* LaYRh2In4 (Amm2), 1 + 1 superlattice: r²SCAN D_calc 8.240 g/cm3, mean nearest-neighbour (NN) spacing 2.766 Å, lattice parameter along the a axis 7.984 Å, unit-cell edge length b 4.453 Å, lattice constant c 10.12 Å, average distance from La to the nearest atom 2.733 Å
* NaInAs (C2/m): MS0 hole conductivity effective mass (directional harmonic mean) 0.440 m0
* Ba2CoGe (R3m): vdW-DF2 electronic density of states near the Fermi level (within about 0.4 eV) 1.173 states/eV per atom
* TaRu (P4/nmm): r²SCAN electronic density of states near the Fermi level (within about 0.4 eV) 0.805 states/eV per atom
* Zr2TaSb (P4/mmm): r²SCAN electronic density of states near the Fermi level (within about 0.4 eV) 0.603 states/eV per atom
* BeMg2SSe2 (Imm2): r²SCAN (remark: doubtful) hole conductivity effective mass (directional harmonic mean) 0.589 m0
* MnCu2Ag2ZnAl2 (P4/mmm), 2 + 2 superlattice: PET-OMat-S (machine-learned potential) bulk elastic modulus 104 GPa
* Nb5Ag (Cmmm): PET-MAD-S 1.6 (machine-learned potential) polycrystalline shear modulus in the Voigt-Reuss-Hill approximation 33.56 GPa, isotropic Young's modulus in the Voigt–Reuss–Hill (VRH) scheme 93.28 GPa, maximum zone-centre vibrational frequency of the computational cell 212.4 1/cm, ν (Hill average) 0.390, longitudinal sound speed in the polycrystalline material 4.587 km/s, transverse sound velocity vt of the polycrystalline aggregate 1.948 km/s
* ZnCd5SeSTe4 (P3m1), 2 + 2 superlattice: Stillinger-Weber (force field) volume per atom 30.3 A^3/atom
* Y2InGaC2O2 (P3m1), 1 + 1 superlattice: MACE-MPA-0 (machine-learned potential) polycrystalline shear modulus in the Voigt-Reuss-Hill approximation 52.77 GPa, isotropic Young's modulus in the Voigt–Reuss–Hill (VRH) scheme 135.7 GPa, maximum zone-centre vibrational frequency of the computational cell 459.2 1/cm, ν (Hill average) 0.286, longitudinal sound speed in the polycrystalline material 5.543 km/s, transverse sound velocity vt of the polycrystalline aggregate 3.037 km/s
* Au4TiCu (C2/m), 2 + 2 superlattice: GGA-PBEsol D_calc 15.71 g/cm3, mean nearest-neighbour (NN) spacing 2.743 Å, lattice parameter along the a axis 12.39 Å, unit-cell edge length b 3.767 Å, conventional-cell β 91.86 deg, mean separation ⟨d⟩ between copper and its 12 closest neighbors 2.802 Å
* YSe2 (Immm): WC (remark: doubtful: it includes the strain energy of another functional's geometry) formation enthalpy -1.67 eV/atom
* MgAgHf2Zr2Pd2 (P4mm), 1 + 1 superlattice: MS-PBEl electronic density of states near the Fermi level (within about 0.4 eV) 0.529 states/eV per atom
* YAl2 (Fd-3m): MS1 electronic density of states near the Fermi level (within about 0.4 eV) 0.498 states/eV per atom
* ordered RhAl0.5Ga0.5 (P-3m1), 3 + 3 superlattice: PET-MAD-S 1.6 (machine-learned potential) formation enthalpy -0.96 eV/atom
* HfW2N (P4/nmm): GGA-PBEsol volume per atom 13.7 A^3/atom
* CsKCeI5Br (Cm), 1 + 1 superlattice: LAK calculated energy band gap 0.88 eV
* CaMg2Sb2 (I4/mmm): HSE formation enthalpy -0.64 eV/atom
* NbTaCo3Ir (R3m): GGA-PBEsol formation enthalpy -0.29 eV/atom
* TaPt3 (P-6m2): r²SCAN formation enthalpy -0.36 eV/atom
* V2Cu2AlIn (P4/nmm), 2 + 2 superlattice: PET-OMat-S (machine-learned potential) C44 75.97 GPa, ν (Hill average) 0.295, longitudinal sound speed in the polycrystalline material 5.413 km/s, transverse sound velocity vt of the polycrystalline aggregate 2.919 km/s, Debye characteristic temperature from elastic data 396.7 K
* Be4CoAl (F-43m): GGA-PBEsol hole conductivity effective mass (directional harmonic mean) 0.356 m0, polycrystalline shear modulus in the Voigt-Reuss-Hill approximation 166.6 GPa, isotropic Young's modulus in the Voigt–Reuss–Hill (VRH) scheme 370.2 GPa, C11 382.7 GPa, C12 46.48 GPa, C44 165.7 GPa
* La4Zn2Al (R-3m): GGA-PBEsol formation enthalpy -0.19 eV/atom
* ZrSnS2Te2 (Cm): rVV10 calculated energy band gap 0.00 eV
* ZnSiSb2 (I-42d): HSE volume per atom 27.5 A^3/atom
* SmScAs2 (R-3m): PET-OMat-S (machine-learned potential) polycrystalline shear modulus in the Voigt-Reuss-Hill approximation 45.28 GPa, isotropic Young's modulus in the Voigt–Reuss–Hill (VRH) scheme 113.3 GPa, C11 133.8 GPa, C12 42.25 GPa, C13 53.11 GPa, C33 119.3 GPa
* VCrPt2 (P4/mmm), 1 + 1 superlattice: MACE-MPA-0 (machine-learned potential) C44 145.0 GPa, ν (Hill average) 0.244, longitudinal sound speed in the polycrystalline material 4.918 km/s, transverse sound velocity vt of the polycrystalline aggregate 2.861 km/s, Debye characteristic temperature from elastic data 389.7 K
* HfRh2AsP (P3m1), 1 + 1 superlattice: vdW-DF electronic density of states near the Fermi level (within about 0.4 eV) 0.524 states/eV per atom
* LaCoInGaBi (Pmmm), 1 + 1 superlattice: LDA calculated energy band gap 0.00 eV
* FeNiZn4Ag2 (P4/mmm): r²SCAN electronic density of states near the Fermi level (within about 0.4 eV) 0.430 states/eV per atom, spin polarisation near the Fermi level -20.71 %, largest atomic spin magnetic moment 2.659 μB
* Hf4Ga2BC (R3m), 2 + 2 superlattice: r²SCAN volume per atom 16.9 A^3/atom
* 1T-TaSe2 (P-3m1): r2SCAN+D3(BJ) C33 47.86 GPa, C44 14.91 GPa, ν (Hill average) 0.215